BaPd6Si4 [P-6m2], neutral Si interstitial, 33-atom cell, from the pure elements by OFR2 (remark: doubtful: it includes the strain energy of another functional's geometry) → formation energy E<sub>f</sub> 1.75 eV